First-principles data

orthorhombic LaPt (Cmcm); DFT (r2SCAN); resistivity at 300 K of a square wire 8 nm wide in r2SCAN 22.2 μΩ cm
cubic AcTe (Fm-3m); DFT (r2SCAN); resistivity at 300 K of a square wire 8 nm wide in r2SCAN 45.3 μΩ cm
tetragonal BaAg<sub>2</sub>GeAs (I4mm); DFT (r2SCAN); resistivity at 300 K of a square wire 8 nm wide in r2SCAN 44.7 μΩ cm
cubic Li<sub>2</sub>IrAl (F-43m); DFT (r2SCAN); resistivity at 300 K of a square wire 8 nm wide in r2SCAN 21.2 μΩ cm
Ca2TlN (R-3m); DFT (r2SCAN); resistivity at 300 K of a square wire 8 nm wide in r2SCAN 117.0 μΩ cm
CaMgAg2 (Fm-3m); DFT (r2SCAN); resistivity at 300 K of a square wire 8 nm wide in r2SCAN 27.0 μΩ cm
rock-salt YAs (Fm-3m); DFT (r2SCAN); resistivity at 300 K of a square wire 8 nm wide in r2SCAN 132.9 μΩ cm; product of density and phonon-limited resistivity at 300 K 196.2 μΩ cm g/cm³
AlB2-type LuB<sub>2</sub>; DFT (r2SCAN); resistivity at 300 K of a square wire 8 nm wide in r2SCAN 22.0 μΩ cm
trigonal Lu<sub>4</sub>PNCl<sub>4</sub> (P-3m1); DFT (r2SCAN); resistivity at 300 K of a square wire 8 nm wide in r2SCAN 48.0 μΩ cm
HoNiB4 (I4/mmm); DFT (r2SCAN); resistivity at 300 K of a square wire 8 nm wide in r2SCAN 52.9 μΩ cm
tetragonal YPd<sub>5</sub>Be<sub>2</sub> (I4/mmm); DFT (r2SCAN); resistivity at 300 K of a square wire 8 nm wide in r2SCAN 29.1 μΩ cm
tetragonal NaMg<sub>3</sub>In<sub>2</sub> (P4/mmm); DFT (r2SCAN); resistivity at 300 K of a square wire 8 nm wide in r2SCAN 14.5 μΩ cm